DD-PBE0 on HSE06 geometries gives a V_Si-V_Si pair in diamond cubic Si (space group Fd-3m) (charge -1, spin 1/2, about Cs symmetry, nucleus: Si with 4 Si at 2.35 to 2.37 Å, 8.86 Å from the atom with the most spin, mean of 2 alike) (remark: the ground state is unsure; may not be the lowest state of this charge; may be spin-contaminated; not the lowest state that a search found; the isotropic part lacks core polarization) an isotropic ²⁹Si hyperfine coupling a of 19.5 MHz and an axial ²⁹Si hyperfine coupling b (A∥ = a + 2b) of 3.06 MHz.